According to DFT-PBE, a two-dimensional structure of Te4 Ti1 Zr1 has a work function Φ of 4.90 eV.
At the DFT-PBE level, a two-dimensional structure of Re1 S1 Se1 shows a work function Φ of 4.30 eV.
At the DFT-PBE level, a two-dimensional structure of Nb1 Se2 (cell parameters taken from NbS$_2$) shows a work function Φ of 5.39 eV.
According to DFT-r2SCAN, a sheet of TaWS4 has a work function Φ of 6.00 eV.
At the WC level, a two-dimensional structure of Ni1 O1 shows a work function Φ of 4.94 eV.
According to DFT-HSE06, a two-dimensional structure of S6 Ti1 W1 Zr1 (remark: doubtful: this k-mesh is coarse for a metal) has a work function Φ of 5.63 eV.
According to HSEsol, a two-dimensional structure of Mg1 P2 S6 Zr1 (remark: doubtful: this k-mesh is coarse for a metal) has a work function Φ of 4.25 eV.
According to WC, a sheet of NbSeTe has a work function Φ of 5.10 eV.